With r2SCAN, we obtain for Pd4CuSn (C2/m) a volume of 15 Å³/atom. Calculations on Al3TiV12 (Pmmm) with r2SCAN yield a volume of 14 Å³/atom.